1. YAuAgIn (space group F-43m), (110) surface, 7.3 Å film: LDA work function φ 3.84 eV
2. (001) LiLaSn2 surface (space group No. 63), 11.3-Å-thick slab: r2SCAN+SOC work function φ 3.74 eV
3. (110) MgY3Pd2CuAl2 surface (space group No. 38), 5.7-Å-thick slab: HSEsol work function φ 3.29 eV
4. SrB6 (space group Pm-3m), (110) surface, 5.9 Å film: TPSS (remark: doubtful) work function φ 4.74 eV [lab value: SrB6 (Pm-3m): work function = 2.67 eV (Richardson constant 0.14 A/cm2K2)]
5. (11-20) Y3AsS2 surface (space group No. 164), 5.9-Å-thick slab: r2SCAN+SOC work function φ 2.85 eV
6. Ba5Mg4Ga, slab cut parallel to the (110) plane, slab thickness ca. 9 Å, Miller indices {110} in the underlying cubic lattice, Sn substitution at the outermost Ga positions: HSEsol work function φ 2.60 eV
7. (100) ErMn2Ge2 surface (space group No. 139), 7.8-Å-thick slab: r2SCAN (remark: doubtful: the cell isn't fully relaxed) work function φ 4.15 eV
8. ScPt2Si (space group Cmcm), (110) surface, 6.9 Å film: mBEEF work function φ 5.21 eV